{"compound": "L12 NbRu3", "system": "tungsten atom occupying a niobium lattice site, substituted fraction x = 1/8", "method": "r²SCAN+rVV10", "energy of substitution [eV]": 0.49}
{"compound": "CN3Ta4", "space_group": "No. 187", "system": "oxygen atom occupying a nitrogen lattice site (site 1 of 2), substituted fraction x = 1/12", "method": "DFT-r2SCAN", "energy of substitution [eV]": -1.62}
{"compound": "Mg4PtSi2(11-20) surface", "space_group": "No. 166", "system": "d_slab = 8.8 Å", "method": "DFT-PBEsol", "mean density of states in a window of roughly ±0.2 eV centred on EF [states/eV per atom]": 0.448}
{"compound": "TiTaCo2Al4", "space_group": "P4mm", "system": "Hf substituting for Ta, 1 in 4", "method": "DFT-r2SCAN", "energy of substitution [eV]": -0.30}
{"compound": "SeTi3", "space_group": "No. 63", "method": "mBEEF", "mean density of states in a window of roughly ±0.2 eV centred on EF [states/eV per atom]": 0.715}
{"compound": "Au2GaMg(10-10) surface", "space_group": "No. 194", "system": "d_slab = 11.4 Å", "method": "DFT-r2SCAN", "average nearest-neighbor distance [Å]": 2.638, "vertical distance between the film's topmost and bottommost nuclei [Å]": 9.887, "shortest nearest-neighbor distance [Å]": 2.534}
{"compound": "Ag16SiGe", "space_group": "C2/m", "method": "DFT-PBEsol", "B0 [GPa]": 118}
{"compound": "Pb5Se8Sn", "space_group": "No. 12", "method": "DFT (LDA)", "remark": "doubtful: it includes the strain energy of another functional's geometry", "ΔEf [eV/atom]": -0.28}
{"compound": "Ge8MoV3", "space_group": "No. 71", "method": "MS2", "remark": "doubtful: it includes the strain energy of another functional's geometry", "energy of mixing ΔE_mix (reference states: MoGe2 and VGe2, both in space group I4/mmm) [meV per atom]": -2.059}
{"compound": "CMo3N3Ta3", "space_group": "No. 99", "method": "DFT-r2SCAN", "cell parameter a [Å]": 3.044, "cell length c [Å]": 12.64}
{"compound": "Al3N7Sc4", "space_group": "No. 8", "system": "neutral nitrogen vacancy (site 5 of 7), 42-atom simulation cell", "method": "DFT-HSE06", "calculated largest spacing between adjacent energy levels near the Fermi level [eV]": 0.779, "calculated E_gap (HOMO-LUMO) [eV]": 0.000}
{"compound": "BeSnPSb", "space_group": "Cc", "method": "HSE12", "calculated Eg [eV]": 0.86}
{"compound": "Rh2SnY", "space_group": "No. 123", "system": "neutral rhodium-on-yttrium antisite, 32-atom simulation cell", "method": "DFT-r2SCAN", "average outward breathing displacement of the defect's nearest neighbours [Å]": -0.076, "maximum host-atom displacement [Å]": 0.166}
{"compound": "α2-AlTi3", "system": "cadmium atom occupying a titanium lattice site, substituted fraction x = 1/18", "method": "DFT-r2SCAN", "cell parameter a [Å]": 5.775, "cell length c [Å]": 4.643, "mean dopant–neighbour distance over the 12 closest atoms [Å]": 2.903, "lattice volume change on a per-atom basis [%]": 0.859}
{"compound": "Si2Ta2Ti(100) surface", "space_group": "No. 127", "system": "d_slab = 9.9 Å", "method": "optB88-vdW", "mean density of states in a window of roughly ±0.2 eV centred on EF [states/eV per atom]": 0.762}
{"compound": "Ge2LaNiPd", "space_group": "No. 129", "method": "optB86b-vdW", "mean density of states in a window of roughly ±0.2 eV centred on EF [states/eV per atom]": 0.614}
{"compound": "Hf3Ir5B2", "space_group": "P4/mbm", "system": "Fe substituting for Ir (4-fold site), 1 in 20", "method": "DFT-PBEsol", "mean density of states in a window of roughly ±0.4 eV centred on EF [states/eV per atom]": 0.322}
{"compound": "In2S2SeSi", "space_group": "No. 2", "system": "two-dimensional (2D) nanosheet, 1 layer thick", "method": "r²SCAN+rVV10", "effective mass of electrons [mₑ]": 0.65}
{"compound": "Hg5O4Cl2", "space_group": "Ibam", "system": "neutral Hg vacancy (site 3 of 3), 44-atom cell", "method": "DFT-HSE06", "calculated largest spacing between adjacent energy levels near the Fermi level [eV]": 0.805, "calculated E_gap (HOMO-LUMO) [eV]": 0.397, "total magnetic moment per cell [μ_B]": 2, "max. atomic spin moment ms [μ_B]": 0.582}
{"compound": "Sr5Ga2", "space_group": "C2/c", "method": "DFT (LDA)", "mean density of states in a window of roughly ±0.4 eV centred on EF [states/eV per atom]": 0.991}
{"compound": "Ga2PdPtTi2", "space_group": "No. 187", "method": "PET-MAD-S 1.6 (machine-learned potential)", "B0 [GPa]": 149}
{"compound": "Al5Ga2P4Sb3", "space_group": "No. 160", "method": "MACE-MPA-0 (machine-learned potential)", "B0 [GPa]": 70}
{"compound": "Ag4CaP2(001) surface", "space_group": "No. 136", "system": "d_slab = 6.1 Å", "method": "DFT-PBEsol", "mean density of states in a window of roughly ±0.2 eV centred on EF [states/eV per atom]": 0.200}
{"compound": "ClCsF6", "space_group": "No. 148", "system": "neutral interstitial hydrogen atom, 24-atom simulation cell", "method": "r²SCAN+D3(BJ)-ATM", "total magnetic moment per cell [μ_B]": 1, "max. atomic spin moment ms [μ_B]": 0.449}